{"compound": "clean Mo(110) surface", "system": "loss peak (mostly the O-H stretch of OH bonded to three Mo) in the infrared difference spectrum (after less before, reacting groups only, field normal to the surface, 20 cm-1 line width) of the step OH* → O* + H* (earlier: OH is adsorbed alone), cell covering 1.1 square nanometres", "method": "r²SCAN+rVV10", "remark": "not checked against measurements; the product may have lower forms", "IR int. loss (normalized per cell, height-matched single line) [km/mol]": 46}
{"compound": "amorphous InGaZnO4 surface carrying 6.9 × 10¹⁴ OH/cm²", "system": "loss peak (mostly the O-H stretch of weakly hydrogen-bonded OH bonded to two Zn; the lower in wavenumber of 2 such) in the infrared difference spectrum (after less before, reacting groups only, field normal to the surface, 20 cm-1 line width) of the step O-MoO2Cl* + H2O → O-MoO2(OH)* + HCl (earlier: MoO2Cl2 binds at O-H and loses Cl as HCl), cell covering 1.2 square nanometres", "method": "r²SCAN+rVV10", "remark": "not checked against measurements; one small patch, and a learned potential made the glass; the product may have lower forms", "IR int. loss (normalized per cell, height-matched single line) [km/mol]": 4.2}
{"compound": "hydroxylated m-HfO2(-111) (2.3 terminal OH and 2.3 μ-OH per nm²)", "system": "loss peak (mostly the O-H stretch of OH bonded to Hf) in the infrared difference spectrum (after less before, reacting groups only, field normal to the surface, 20 cm-1 line width) of the step OH* + MeSO3H → O3SMe* + H2O, cell covering 1.3 square nanometres", "method": "r²SCAN+rVV10", "remark": "not checked against measurements; the product may have lower forms", "IR int. loss (normalized per cell, height-matched single line) [km/mol]": 13}
{"compound": "α-cristobalite SiO2(101) slab bearing 4.9 single silanols (≡Si-OH) per square nanometer of surface", "system": "loss peak (mostly the O-H stretch of weakly hydrogen-bonded OH bonded to Si; the lower in wavenumber of 2 such) in the infrared difference spectrum (after less before, reacting groups only, field normal to the surface, 20 cm-1 line width) of the step O-H* + Ir(MeCp)(chd) → O-Ir(chd)* + MeCpH (chd = 1,3-cyclohexadiene), cell covering 1.6 square nanometres", "method": "r²SCAN+rVV10", "remark": "not checked against measurements; the product may have lower forms", "IR int. loss (normalized per cell, height-matched single line) [km/mol]": 17}